clean (10$\bar{1}$0) surface of β-Si$_{3}$N$_{4}$, surface N atom (bonded to 2 Si, and to Al of the adsorbate; level with the adsorbate-free surface's top heavy atom; one of 2 alike) beside reacted AlCl3 (split into AlCl (on N) and 2 × Cl (on Si)), surface concentration Γ = 0.76 nm⁻² by HSE06 ΔSCF on r²SCAN+rVV10 geometries (remark: its lab check passed, but had no case like this; other products may be lower) => N 1s binding energy (referenced to the vacuum level of the adsorbate-free surface, calibrated to one measured line) 402.71 eV, N 1s chemical shift referenced to the substrate's own N 1s line -0.88 eV
monoclinic HfO2(010) between TiN(001) electrodes, N atom (bonded to 6 Ti at 2.02 to 2.15 Å; 3.0 Å from the defect's centre; 2.1 Å into the electrode from the electrode's outer plane) at C on N's site (in the electrode's outer plane) in a stack by PBEsol ΔSCF on r²SCAN geometries (remark: atoms' shifts narrowly missed their lab check; one small model of the interface; the stack has a lower, rebuilt form) => N 1s CEBE (zero at E$_{F}$, scale calibrated to one measured line) 397.42 eV, N 1s BE shift vs. the mean BE inside the defect-free electrode 0.16 eV, N 1s core-level shift in the initial-state approximation, relative to the average for atoms inside the electrode in the absence of the defect 0.10 eV, screening contribution to the N 1s binding-energy shift, referenced to the average inside the electrode of the defect-free stack 0.06 eV
OH-terminated β-Ga$_{2}$O$_{3}$(010) with 5.8 terminal and 5.8 bridging hydroxyls per nm², N atom (in C4H13N2OSn; bonded to 2 C and Sn) of the adsorbed product of the step O-Sn(NMe2)3* + H2O → O-Sn(NMe2)2(OH)* + HNMe2 (earlier: Sn(NMe2)4 binds at O-H and loses NMe2 as HNMe2), surface concentration Γ = 0.73 nm⁻² by HSE06 ΔSCF on r²SCAN+rVV10 geometries (remark: its lab check passed, but had no case like this; the product may have lower forms) => N 1s binding energy (referenced to the vacuum level of the adsorbate-free surface, calibrated to one measured line) 403.21 eV
hydroxylated bixbyite In$_{2}$O$_{3}$(111) surface with 3.4 bridging OH groups per nm², N atom (in H3N2; bonded to H and N, and to 2 In of the surface) of the adsorbed product of the step OH* + N2H4 → NHNH2* + H2O, surface concentration Γ = 0.56 nm⁻² by PBEsol ΔSCF on r²SCAN+rVV10 geometries (remark: the product may have lower forms) => N 1s binding energy (referenced to the vacuum level of the adsorbate-free surface, calibrated to one measured line) 403.40 eV
a-Al$_{2}$O$_{3}$ functionalized with OH at 7.2 groups/nm², N atom (in a molecule with no bond to the surface; bonded to 3 Si) of intact adsorbed trisilylamine, surface concentration Γ = 0.90 nm⁻² by r²SCAN ΔSCF on r²SCAN+rVV10 geometries (remark: its lab check passed, but had no case like this; one small patch, and a learned potential made the glass; the surface is metastable, as it has a lower form) => N 1s binding energy (referenced to the vacuum level of the adsorbate-free surface, calibrated to one measured line) 402.61 eV
hydroxylated monoclinic HfO$_{2}$($\bar{1}$11) surface (2.3 terminal OH/nm², 2.3 bridging OH/nm²), N atom (bonded to 2 C and Mo, and to Hf of the surface; one of 2 alike) of intact adsorbed Mo(NtBu)2(NMe2)2, surface concentration Γ = 0.57 nm⁻² by PBEsol ΔSCF on r²SCAN+rVV10 geometries (remark: its lab check passed, but had no case like this) => N 1s binding energy (referenced to the vacuum level of the adsorbate-free surface, calibrated to one measured line) 402.98 eV
bare GaN(10-10), surface N atom (bonded to 3 Ga, and to Ga of the adsorbate; level with the adsorbate-free surface's top heavy atom) beside intact adsorbed GaMe3, coverage 1.01 per nm² by r²SCAN ΔSCF on r²SCAN+rVV10 geometries (remark: its lab check passed, but had no case like this; at best metastable, as a reacted form is lower) => N 1s binding energy (referenced to the vacuum level of the adsorbate-free surface, calibrated to one measured line) 401.62 eV, N 1s chemical shift referenced to the substrate's own N 1s line -0.17 eV, N 1s XPS shift due to initial-state effects, measured from the substrate's own peak -0.25 eV, ΔBE_final(N 1s) vs. substrate peak 0.08 eV
bare W(110), N atom (bonded to 2 C and Hf, and to W of the surface) of intact adsorbed HfCp(NMe2)3, coverage 0.88 per nm² by RPBE ΔSCF on r²SCAN+rVV10 geometries (remark: its lab check passed, but had no case like this; partly dissociated, with a bond stretched by over 18%) => binding energy of the N 1s photoemission line (zero at the Fermi level, calibrated using one measured line) 398.52 eV
clean (100) surface of silicon with p(2×2) ordering of buckled dimers, N atom (bonded to 2 C and Si, and to Si of the surface; one of 2 alike) of intact adsorbed SiH2(NEt2)2, surface concentration Γ = 0.42 nm⁻² by PBEsol ΔSCF on r²SCAN+rVV10 geometries (remark: its lab check passed, but had no case like this; partly dissociated, with a bond stretched by over 18%; at best metastable, as a reacted form is lower) => N 1s binding energy (referenced to the vacuum level of the adsorbate-free surface, calibrated to one measured line) 404.06 eV
bare C54-TiSi2(001), N atom (in C3H8N; bonded to 2 C, and to Ti of the surface) of reacted Ti(NEtMe)4 (split into C9H24N3Ti (on Si and Ti) and C3H8N (on Ti)), coverage 0.64 per nm² by r²SCAN ΔSCF on r²SCAN+rVV10 geometries (remark: its lab check passed, but had no case like this; the thin slab distorts; the surface is metastable, as it has a lower form; other products may be lower) => binding energy of the N 1s photoemission line (zero at the Fermi level, calibrated using one measured line) 397.52 eV
a-InGaZnO$_{4}$ functionalized with OH at 6.9 groups/nm², N atom (bonded to 2 C and Si) of intact adsorbed SiH2(NEt2)2, surface concentration Γ = 0.43 nm⁻² by PBEsol ΔSCF on r²SCAN+rVV10 geometries (remark: its lab check passed, but had no case like this; one small patch, and a learned potential made the glass; the surface is metastable, as it has a lower form; at best metastable, as a reacted form is lower; a bond of the surface opens) => N 1s binding energy (referenced to the vacuum level of the adsorbate-free surface, calibrated to one measured line) 402.66 eV
Si$_{0.5}$Ge$_{0.5}$(100) with OH and H coadsorbed at the Si and Ge sites, respectively, of every dimer, on alternate sides of the row, N atom (in F2N; bonded to 2 F, and to Ge of the surface) of reacted NF3 (split into F2N (on Ge) and F (on Si)), surface concentration Γ = 0.82 nm⁻² by PBEsol ΔSCF on r²SCAN+rVV10 geometries (remark: one random arrangement of the alloy; other products may be lower; less sure, as electrons probably drifted into a level that the hole pulls down) => N 1s binding energy (referenced to the vacuum level of the adsorbate-free surface, calibrated to one measured line) 406.27 eV
Pd(111) (clean surface), N atom (bonded to 2 C and Hf, and to Pd of the surface; one of 3 alike) of intact adsorbed HfCp(NMe2)3, surface concentration Γ = 0.95 nm⁻² by r²SCAN ΔSCF on r²SCAN+rVV10 geometries (remark: its lab check passed, but had no case like this) => binding energy of the N 1s photoemission line (zero at the Fermi level, calibrated using one measured line) 398.48 eV
dehydrated amorphous SiO$_{2}$ with strained, exposed Si sites and 1.4 free OH/nm², N atom (bonded to 2 C and Sn; one of 2 alike) of intact adsorbed Sn(NMe2)4, surface concentration Γ = 0.69 nm⁻² by HSE06 ΔSCF on r²SCAN+rVV10 geometries (remark: its lab check passed, but had no case like this; one small patch, and a learned potential made the glass; the surface is metastable, as it has a lower form) => N 1s binding energy (referenced to the vacuum level of the adsorbate-free surface, calibrated to one measured line) 404.41 eV
(111) face of TiN with NH filling all positions of the missing next nitrogen layer, surface N atom (bonded to 2 H and 3 Ti; donating 2 H bonds to N; 0.2 Å above the adsorbate-free surface's top heavy atom) beside intact adsorbed CO, surface concentration Γ = 1.08 nm⁻² by r²SCAN ΔSCF on r²SCAN+rVV10 geometries (remark: its lab check passed, but had no case like this; an idealized termination; a bond of the surface opens) => binding energy of the N 1s photoemission line (zero at the Fermi level, calibrated using one measured line) 398.44 eV, N 1s chemical shift referenced to the substrate's own N 1s line 1.22 eV, N 1s XPS shift due to initial-state effects, measured from the substrate's own peak 0.00 eV, ΔBE_final(N 1s) vs. substrate peak 1.22 eV
orthorhombic-phase Hf$_{0.5}$Zr$_{0.5}$O$_{2}$ with TiN(111) top and bottom electrodes, N atom (bonded to 4 Ti at 1.85 to 2.42 Å; 2.2 Å from the defect's centre; 0.4 Å into the electrode from the electrode's outer plane that the polarization points towards) at interstitial O (2.6 Å into the electrode from the electrode's outer plane that the polarization points towards) in a stack by r²SCAN ΔSCF (remark: atoms' shifts narrowly missed their lab check; one small model of the interface; a lower structure may be missing; the stack's own moments are left out) => N 1s CEBE (zero at E$_{F}$, scale calibrated to one measured line) 396.26 eV, N 1s BE shift vs. the mean BE inside the defect-free electrode -0.80 eV
bare CoSi2(111), ending in a Si-Co-Si trilayer, N atom (bonded to 2 C and Al) of intact adsorbed Al(NMe2)3, coverage 0.91 per nm² by RPBE ΔSCF on r²SCAN+rVV10 geometries (remark: its lab check passed, but had no case like this; the hole is probably overscreened in this small cell) => binding energy of the N 1s photoemission line (zero at the Fermi level, calibrated using one measured line) 397.69 eV
clean (100) surface of germanium with p(2×2) ordering of buckled dimers, N atom (in C8H24N4Ta; bonded to 2 C and Ta; N-C 1.45 to 1.46 Å, N-Ta 2.04 Å) of the adsorbed product of the step Ta(NMe2)5 → Ta(NMe2)4* + NMe2*, surface concentration Γ = 0.78 nm⁻² by PBEsol ΔSCF on r²SCAN+rVV10 geometries (remark: its lab check passed, but had no case like this; the product may have lower forms) => N 1s binding energy (referenced to the vacuum level of the adsorbate-free surface, calibrated to one measured line) 403.38 eV
bare InP(110), N atom (bonded to 2 C and Hf; one of 2 alike) of intact adsorbed HfCp(NMe2)3, coverage 0.68 per nm² by HSE06 ΔSCF on r²SCAN+rVV10 geometries (remark: its lab check passed, but had no case like this) => N 1s binding energy (referenced to the vacuum level of the adsorbate-free surface, calibrated to one measured line) 403.31 eV
clean In$_{0.5}$Ga$_{0.5}$As(110), N atom (bonded to 2 C and Si, and to In of the surface) of intact adsorbed SiMe2(NMe2)2, surface concentration Γ = 0.69 nm⁻² by HSE06 ΔSCF on r²SCAN+rVV10 geometries (remark: its lab check passed, but had no case like this; the alloy is an ordered stand-in) => N 1s binding energy (referenced to the vacuum level of the adsorbate-free surface, calibrated to one measured line) 404.06 eV
hydroxylated monoclinic ZrO$_{2}$($\bar{1}$11) surface (4.5 bridging OH/nm²), N atom (bonded to H and 2 C, and to Zr of the surface) of intact adsorbed HNMe2, surface concentration Γ = 0.75 nm⁻² by HSE06 ΔSCF on r²SCAN+rVV10 geometries (remark: its lab check passed, but had no case like this) => N 1s binding energy (referenced to the vacuum level of the adsorbate-free surface, calibrated to one measured line) 404.69 eV
Cu(111) (clean surface), N atom (in C6H14N; bonded to 2 C, and to 2 Cu of the surface) of the adsorbed product of the step SiH3(NiPr2) → SiH3* + NiPr2*, surface concentration Γ = 1.14 nm⁻² by RPBE ΔSCF on r²SCAN+rVV10 geometries (remark: its lab check passed, but had no case like this; the product may have lower forms) => binding energy of the N 1s photoemission line (zero at the Fermi level, calibrated using one measured line) 397.38 eV
bare rutile-phase TiO$_{2}$ (110) substrate, N atom (in H3N2; bonded to H and N, and to Ti of the surface; accepting an H bond from O) of the adsorbed product of the step N2H4 → NHNH2* + H* (N2H4 dissociates at a bond to H), surface concentration Γ = 0.87 nm⁻² by r²SCAN ΔSCF on r²SCAN+rVV10 geometries (remark: the product may have lower forms) => N 1s binding energy (referenced to the vacuum level of the adsorbate-free surface, calibrated to one measured line) 404.30 eV
hydroxylated rutile SnO2(110), with 4.7 terminal OH and 4.7 bridging OH per nm², N atom (in C4H12N2Sn; bonded to 2 C and Sn) of the adsorbed product of the step O-H* + O-Sn(NMe2)3* → (O)2Sn(NMe2)2* + HNMe2 (earlier: Sn(NMe2)4 binds at O-H and loses NMe2 as HNMe2), coverage 0.78 per nm² by r²SCAN ΔSCF on r²SCAN+rVV10 geometries (remark: its lab check passed, but had no case like this; the product may have lower forms) => N 1s binding energy (referenced to the vacuum level of the adsorbate-free surface, calibrated to one measured line) 403.68 eV